First-principles data

monoclinic HfO2(001) between TiN(111) electrodes, Hf atom (bonded to 5 O at 2.02 to 2.40 Å; 2.6 Å into the monoclinic HfO2(001) from the electrode's outer plane) in a stack by LAK ΔSCF on r²SCAN geometries (remark: atoms' shifts narrowly missed their lab check; one small model of the interface; a final state screened by an electron from the metal, up to 1 eV under the poorly screened one; the oxide's binding energies are probably too high) → difference of the Hf 4f binding energy from that of gaseous HfF4 (the solid's counted from the Fermi level, and the gas's from the vacuum level) -9.11 eV
monoclinic HfO2(010) between W(110) electrodes, Hf atom (bonded to 5 O at 2.01 to 2.20 Å; 2.7 Å into the monoclinic HfO2(010) from the electrode's outer plane) in a stack by LAK ΔSCF on r²SCAN geometries (remark: atoms' shifts narrowly missed their lab check; one small model of the interface; a final state screened by an electron from the metal, up to 1 eV under the poorly screened one; the oxide's binding energies are probably too high) → difference of the Hf 4f binding energy from that of gaseous HfF4 (the solid's counted from the Fermi level, and the gas's from the vacuum level) -9.00 eV
monoclinic HfO2(001) film with TaN(001) top and bottom electrodes, Hf atom (bonded to 4 O at 2.04 to 2.27 Å and 1 N at 2.27 Å; 2.4 Å into the monoclinic HfO2(001) from the electrode's outer plane) in a stack by LAK ΔSCF on r²SCAN geometries (remark: atoms' shifts narrowly missed their lab check; one small model of the interface; the stack has a lower, rebuilt form; a final state screened by an electron from the metal, up to 1 eV under the poorly screened one; the oxide's binding energies are probably too high) → difference of the Hf 4f binding energy from that of gaseous HfF4 (the solid's counted from the Fermi level, and the gas's from the vacuum level) -8.22 eV
monoclinic HfO2(010) between Mo(110) electrodes, Hf atom (bonded to 5 O at 1.98 to 2.40 Å; 2.5 Å into the monoclinic HfO2(010) from the electrode's outer plane) in a stack by r²SCAN ΔSCF (remark: atoms' shifts narrowly missed their lab check; one small model of the interface; a final state screened by an electron from the metal, up to 1 eV under the poorly screened one; the oxide's binding energies are probably too high) → difference of the Hf 4f binding energy from that of gaseous HfF4 (the solid's counted from the Fermi level, and the gas's from the vacuum level) -9.03 eV
TiN(111)/o-Hf0.5Zr0.5O2/TiN(111) capacitor, Hf atom (bonded to 5 O at 2.07 to 2.56 Å and 1 N at 2.14 Å; bonded to the added N; 2.7 Å into the orthorhombic Hf0.5Zr0.5O2 from the electrode's outer plane that the polarization points away from) at N on O's site (1.4 Å outside the electrode's outer plane that the polarization points away from) in a stack by LAK ΔSCF on r²SCAN geometries (remark: atoms' shifts narrowly missed their lab check; one small model of the interface; the stack's own moments are left out; a final state screened by an electron from the metal, up to 1 eV under the poorly screened one; the oxide's binding energies are probably too high) → difference of the Hf 4f binding energy from that of gaseous HfF4 (the solid's counted from the Fermi level, and the gas's from the vacuum level) -8.98 eV